| Formula | Symmetry | Case | Theory | Remark | Result | lab value |
|---|---|---|---|---|---|---|
| the gas-phase reaction ScCp2(OiPr) → ScCp2 + OiPr | - | - | CCSD(T)//PBE0-D3(BJ) | not checked against measurements | bond strength as the dissociation enthalpy at T = 298 K 468.0 kJ/mol | - |
| a-InGaZnO (In:Ga:Zn = 2:1:1) | - | In atom (neighbours O at 2.04, 2.10, 2.11 and 2.18 Å; nearest metal Zn at 2.92 Å; 2.57 Å from the defect) at an O vacancy (charge +1; the missing O was bonded to 3 In and 1 Zn; nearest metals In at 2.1 Å, Zn at 2.2 Å, In at 2.2 Å, In at 2.6 Å and Ga at 3.3 Å) | HSE06 on r2SCAN geometries | not checked against measurements; a learned potential made the glass; it may ionize in a larger cell; this method's Ga and In couplings were 30 to 70% too small in two measured radicals; the isotropic part lacks core polarization; this form is never the stable one in HSE06 | ¹¹⁵In isotropic hyperfine coupling constant 261 MHz; principal value of A(¹¹⁵In) with the smallest magnitude 257 MHz; principal ¹¹⁵In hyperfine coupling constant of intermediate magnitude 258 MHz; largest-magnitude principal value of the ¹¹⁵In hyperfine tensor 266 MHz | - |
| the aqueous equilibrium [Sn(H2O)5]²⁺ + CH2N5⁻ ⇌ [Sn(CH3N5)(OH)(H2O)2]⁺ + 2 H2O | - | ligand, in any protonation state: 5-aminotetrazolate | r2SCAN-D4/SMD//B3LYP-D4 with 12 explicit outer waters | the same calculation in ωB97M-V/SMD missed its lab check; the method's mean absolute error on like measurements is 1.9 log units | decadic logarithm of the complexation constant at 25 °C 0.7 | - |
| the aqueous cleavage of the Si-Sn bond of SiF3-SnH3 (a cluster model of SiGeSn) by water | - | 3 further explicit waters, in pure water, associative path | ωB97M-V/SMD//B3LYP-D4 | this method missed its lab check | G(TS4) − G(separated reactants) for H transfer at 25 °C 36.3 kJ/mol; Gibbs free energy of the product complex relative to the separated reactants at 25 °C -67.6 kJ/mol | - |
| interstitial F in amorphous In-Ga-Zn-O with an In:Ga:Zn atomic ratio of 2:1:2 | - | fluoride when the charge is -1, F bridging Zn, In and In at 2.07, 2.12 and 2.48 Å respectively, Fermi level at the CB minimum, chemical potential set by ½F₂ | HSE06 (relaxed in HSE06) | a learned potential made the glass; not checked against measurements; one site in one model | charged-state formation energy (q = -1) -3.00 eV | - |
| shorted PbTiO₃ FeCAP (P4mm phase, (001) orientation) with MoO₂-terminated SrMoO₃(001) on both sides | - | film: 17 cation layers, termination: PbO, electrodes: SrMoO₃ (cubic perovskite) strained to the film, model: abrupt single-domain | RPBE on r2SCAN+rVV10 geometries | not checked against measurements; sensitive to the k-mesh; carriers spilled into the film in r2SCAN+rVV10, so barriers and fields reflect a pinned band edge, not the interface | electric field across the film thickness (negative when opposing the polarisation) -2.7 MV/cm | - |
| free pair of neutral beryllium and calcium atoms | - | lowest state found, referenced to the free atoms | scalar-relativistic MP2 | not checked against measurements | two-body interaction energy at 2.2 Å separation 1.656 eV; two-body interaction energy at 2.4 Å separation 1.070 eV | - |
| H adatom on Mo(110) already carrying 2.3 C₆H₆ species/nm² | - | slab cell with a surface area of 1.75 nm² | optB88-vdW//rev-vdW-DF2 | the same calculation in rev-vdW-DF2 missed its lab check on clean surfaces; the clean surface's cell may differ in width | adsorption energy penalty vs. the clean surface (positive = weaker binding) 0.02 eV | - |
| gas-phase oxidative addition of Si₂H₆ to NiCl₂ to form Ni(SiH₃)₂Cl₂ | - | - | transition-state theory with Eckart tunneling on PBE0-D3(BJ)//ωB97X-D3(BJ) | the same calculation in ωB97M-V missed its lab check on rates; spin-contaminated; part of the path wasn't followed, so the barrier may be higher; needs a change of spin, so may be far slower; may be far slower at low pressure; a path in another spin may be far faster | log10 k (k in cm³ molecule⁻¹ s⁻¹, 100 °C, singlet path, high-pressure limit) -16.4; log10 k (k in cm³ molecule⁻¹ s⁻¹, 200 °C, singlet path, high-pressure limit) -15.9; log10 k (k in cm³ molecule⁻¹ s⁻¹, 300 °C, singlet path, high-pressure limit) -15.5; log10 k (k in cm³ molecule⁻¹ s⁻¹, 400 °C, singlet path, high-pressure limit) -15.3 | - |
| GaP (gallium(III) phosphide) | - | cobalt substituting for gallium (Co_Ga) | DD-RSH-CAM | may be too deep; less sure for a partly filled d or f shell; this method missed its lab check | (-/0) level relative to the valence band maximum 0.27 eV; (-/0) level's depth below the conduction band minimum 2.04 eV | GaP (F-43m): defect level above the valence band = 0.41 eV (for Co, acceptor, Ga site), defect level below the conduction band = 0.33 eV (for Co, acceptor, one of two levels) |
| polar o-phase (Pca21) HfO₂ (011) film with 8 layers of metal ions and vacuum on both sides | - | without surface passivation, polar axis along [001], surfaces designated by the film's polarization as cut | r2SCAN on r2SCAN+rVV10 geometries | not checked against measurements | total energy of the corresponding bulk phase relative to the bulk m-phase (P21/c) 61.7 meV per cation | - |
| a-SiO₂/a-InGaZnO₄ stack | - | In atom (bonded to 5 O at 2.00 to 2.34 Å; 3.4 Å from the defect's centre; 0.6 Å into the amorphous SiO2 from the interface) at an O vacancy (charge +2; 1.3 Å into the amorphous InGaZnO4 from the interface) in a stack | HSE06 | one small model of the interface; includes a wider rearrangement of the stack; atoms move off their sites | In IAO charge (ground state) 1.35 e | - |
| gas-phase reaction CdH2 → Cd + H2 | - | - | PBE0-D3(BJ) | not checked against measurements | molar enthalpy of reaction, Δ_rH_m, at 298 K -46.7 kJ/mol; reaction entropy ΔS_r (298 K, 1 bar) 89 J/(mol K) | - |
| one Hf atom on free-standing monolayer 1H-WS2 with two neighbouring empty S columns | - | - | r2SCAN+rVV10 | not checked against measurements; leaving the opening costs more | through-plane migration barrier across the sheet from the landing site 3.31 eV | - |
| WSi₂ (tungsten disilicide) | I4/mmm, No. 139 | isolated [110] wire in vacuum, 1.26 nm in diameter,, longitudinal transport at 300 K, one 42-atom W₁₄Si₂₈ unit per period | r2SCAN | not checked against measurements; magnetic here, unlike the bulk, perhaps spuriously; functionals differ widely on its moments; its moments gain little, and may vanish with more k-points; the k-mesh may miscount a channel | ballistic-limit conductance (chemical potential shift Δμ = -0.2 eV) 2.29 G₀; ballistic-limit conductance (chemical potential shift Δμ = -0.1 eV) 2.43 G₀; ballistic-limit conductance (chemical potential shift Δμ = +0.1 eV) 3.46 G₀; ballistic-limit conductance (chemical potential shift Δμ = +0.2 eV) 3.61 G₀ | - |
| wurtzite AlN with In on 8.33% of the cation sites | - | (0001) film at -1% biaxial strain, one quasi-random Al44In4N48 cell | r2SCAN+rVV10 | - | average volume per cation 21.17 Å3; c/a 1.630; mean wurtzite internal parameter u 0.3784; average in-plane stress (positive = tensile, negative = compressive) -4.9 GPa | - |
| I in place of one Al atom 5.5 Å below the Al-terminated γ-TiAl(110) surface | - | indices of the four-atom cell | rev-vdW-DF2 | - | height h of I above the top atoms of the bare surface -5.47 Å; displacement Δr of I from its nominal lattice site 0.07 Å; r(I–nearest Ti) 2.86 Å; r(I–nearest Al) 2.88 Å; partial charge on I from Bader analysis -1.25 e; maximum displacement of the host atoms 0.23 Å | - |
| a-InGaZnO (In:Ga:Zn = 1:1:2) | - | In atom (bonded to 6 O at 2.04 to 2.26 Å), quenched, defect-free, sample ID 1 | HSE06 on r2SCAN geometries | such values missed their lab check, which had only other elements; a learned potential made the glass | ¹¹⁵In quadrupolar coupling constant C_Q -166 MHz | - |
| Fe (iron) | Im3̄m, No. 229 | brittle cleavage along a (110) sheet of Pd solutes occupying Fe lattice sites, palladium sheet concentration 4.55/nm², equivalent to 1 in every 4 primitive planar cells, neutral supercell, split at an interlayer distance of 1.97 Å | PBEsol | this method missed its lab check | change in relaxed work of separation per Pd atom (bulk-to-surface segregation energy, negative if embrittling) -1.08 eV; relative change in relaxed cleavage energy compared with the pristine crystal -13.4 % | - |
| a free-standing (111) film of 8 cation layers cut from cubic (Fm-3m) ZrO2 | - | bare, held to its symmetry | r2SCAN+rVV10 | not checked against measurements | total energy of the corresponding bulk phase relative to the bulk m-phase (P21/c) 138.1 meV per cation | - |
| the gas-phase dissociation TeH(SH) → Te(SH) + H | - | - | PBE0-D3(BJ)//ωB97X-D3(BJ) | not checked against measurements | bond dissociation energy D_0 2.49 eV | - |
| tetragonal HfO₂:Si (P42/nmc, Si at 6.25% of cations) | - | film constrained in plane to the (111) net of the polar phase, biaxially strained by 0%, own lowest-energy orientation, alloy modeled by one Hf₃₀Si₂O₆₄ SQS | LDA | not checked against measurements; the tetragonal cell is distorted, and is tetragonal only on average | direction-averaged optical permittivity 5.05 | - |
| wurtzite InN | P63mc | interstitial P, with chemical potentials relative to the elements of -1.29 eV for P | r2SCAN with HSE06 band edges | an unsure finite-size correction; a lower state may be missing; the guest may have taken a host atom's site; not checked against measurements | formation energy in the +5 charge state with the Fermi level at the valence band maximum -0.65 eV; formation energy with the Fermi level at midgap 1.04 eV | - |
| alpha-quartz silicon dioxide | P3₂21, No. 154 | oxygen self-interstitial neighboring phosphorus substituting for silicon (Oᵢ–P_Si), charge 0, spin 1/2, about C2 symmetry, nucleus: Si with 4 O at 1.60 to 1.64 Å, 4.04 Å from the atom with the most spin, mean of 2 alike | PBEsol on HSE06 geometries | - | site spin magnetisation (Voronoi-cell integration) 0.000 electrons | - |